DFT results

amorphous Al2O3 with 7.2 OH per nm², surface O atom (bonded to H and 2 Al; donating an H bond to Cl; 2.4 Å below the adsorbate-free surface's top heavy atom) beside intact adsorbed AlMe2Cl, coverage 0.90 per nm² by PBEsol ΔSCF on r2SCAN+rVV10 geometries (remark: its lab check passed, but had no case like this; one small patch, and a learned potential made the glass; the surface is metastable, as it has a lower form; a bond of the surface opens) -> EB(O 1s) (adsorbate-free surface E_vac = 0, calibrated to one experimental line) 538.22 eV, O 1s CLS relative to the substrate component 2.18 eV
(101) face of alpha-cristobalite SiO2 carrying 4.9 hydroxyls per square nanometre as single silanols, surface O atom (bonded to Si, and to Mo of the adsorbate; 0.5 Å below the adsorbate-free surface's top heavy atom) beside the adsorbed product of the step O-Mo(NtBu)2(NMe2)* + NH3 → O-Mo(NtBu)2(NH2)* + HNMe2 (earlier: Mo(NtBu)2(NMe2)2 binds at O-H and loses NMe2 as HNMe2), adsorption density 0.61 nm⁻² by HSE06 ΔSCF on r2SCAN+rVV10 geometries (remark: its lab check passed, but had no case like this; the product may have lower forms) -> EB(O 1s) (adsorbate-free surface E_vac = 0, calibrated to one experimental line) 536.71 eV, O 1s CLS relative to the substrate component -1.24 eV
pristine monoclinic HfO2(-111), surface O atom (bonded to 2 Hf, and to Al of the adsorbate; level with the adsorbate-free surface's top heavy atom) beside intact adsorbed AlEt3, adsorption density 0.76 nm⁻² by HSE06 ΔSCF on r2SCAN+rVV10 geometries (remark: its lab check passed, but had no case like this) -> EB(O 1s) (adsorbate-free surface E_vac = 0, calibrated to one experimental line) 535.10 eV, O 1s CLS relative to the substrate component -0.39 eV
(2×1)-reconstructed Si(100) surface with each dimer atom capped by one Cl, O atom (in CH2O2; bonded to C, and to Si of the surface) of reacted HCOOH (inserted into a surface Si-Si bond), adsorption density 0.85 nm⁻² by r2SCAN ΔSCF on r2SCAN+rVV10 geometries (remark: other products may be lower) -> EB(O 1s) (adsorbate-free surface E_vac = 0, calibrated to one experimental line) 537.34 eV
amorphous InGaZnO4 with 6.9 OH per nm², surface O atom (bonded to Ga and In, and to Ti of the adsorbate; 0.4 Å below the adsorbate-free surface's top heavy atom) beside the adsorbed product of the step O-H* + Ti(NMe2)4 → O-Ti(NMe2)3* + HNMe2, coverage 0.86 per nm² by HSE06 ΔSCF on r2SCAN+rVV10 geometries (remark: its lab check passed, but had no case like this; one small patch, and a learned potential made the glass; the surface is metastable, as it has a lower form; the product may have lower forms) -> EB(O 1s) (adsorbate-free surface E_vac = 0, calibrated to one experimental line) 534.89 eV, O 1s CLS relative to the substrate component 0.35 eV
Ru(0001)-(2×2) with 0.25 ML of O in hcp sites, O atom (bonded to Mo, and to 2 Ru of the surface) of intact adsorbed MoO2Cl2, adsorption density 0.99 nm⁻² by r2SCAN ΔSCF on r2SCAN+rVV10 geometries (remark: its lab check passed, but had no case like this; at best metastable, as a reacted form is lower) -> O 1s binding energy (referenced to the Fermi level, calibrated to one measured line) 529.80 eV
amorphous HfO2 between TaN(001) electrodes with 4.8 more O per nm², O atom (bonded to 4 Hf at 2.06 to 2.56 Å; 3.8 Å into the amorphous HfO2 from the electrode's outer plane) in a stack by r2SCAN ΔSCF (remark: atoms' shifts narrowly missed their lab check; one small model of the interface; the stack has a lower, rebuilt form; the oxide's binding energies are probably too high) -> O 1s binding energy relative to the Fermi level, calibrated to one measured line 531.38 eV